Computed values

compound & space group & system & measured & functional & remark & result \\
\hline
SnGeBi$_{2}$Sb$_{2}$Te$_{8}$ & - & freestanding sheet & - & SCAN & doubtful & E$_{vac}$ − E$_{CBM}$ 4.32 eV \\
NiRuSi$_{2}$(100) & P2$_{1}$ & film thickness 4.6 Å & - & DFT-PBEsol & - & nearest-neighbor distance averaged over all atoms 2.310 Å; height difference between the highest and lowest nuclei in the film 3.334 Å; shortest interatomic distance 2.303 Å \\
rock salt indium mononitride & - & - & InN (P63mc): Debye temperature = 660 K (298 K) & DFT (LDA) & - & polycrystalline P-wave velocity 6.191 km/s; S-wave velocity of the polycrystalline material 3.563 km/s; θ$_{D}$ from elastic constants 507.4 K \\
MgZnCl4 & C2/m & sheet, 1 layer & - & PET-OMat-S+D3(BJ) (machine-learned potential) & - & formation energy per atom -1.70 eV per atom \\
Ge$_{2}$PBr & Pmn2$_{1}$ & freestanding sheet, N = 2 layers & - & HSEsol & - & ionisation energy 5.86 eV \\
BiSbTe3 & Immm & - & - & MACE-MPA-0 (machine-learned potential) & doubtful: it relaxed to a cell whose proportions differ from the given one's by over 8% & atomic volume 33.5 Å³/atom \\
Pb2SSe & P4/nmm & (100) surface, 8.5 Å film & - & DFT (r2SCAN) & - & ionisation energy 4.69 eV \\
AlSc$_{4}$N$_{5}$(010) & Immm & film thickness 6.7 Å & - & LAK & - & ionisation energy 3.90 eV \\
Ga$_{2}$BP$_{3}$ & Pm & indium on the gallium site (site 4 of 4), substitution level 1/8 & - & PET-OMAD-S (machine-learned potential) & - & substitution energy 1.17 eV \\
K$_{4}$ICl$_{3}$ & Pm$\bar{3}$m & - & - & PBE+D3(BJ) & - & atomic volume 34.4 Å³/atom \\
Ti4Al2CN & P-3m1 & Sn substituting for Al, 1 in 8 & - & PET-OMAD-S (machine-learned potential) & - & substitution energy -0.22 eV \\
c-elemental silicon(110) & - & 9.6 Å thick hydrogen-passivated film & - & PET-MAD-S 1.6 (machine-learned potential) & - & surface formation energy with respect to the bulk and H$_{2}$ molecules 0.241 J m⁻² \\